AlFe5Ni6 in Immm, under uniaxial strain of +1.5% in the [001] direction
functional: PET-OMat-S (machine-learned potential)
volume per atom: 11.4 A^3/atom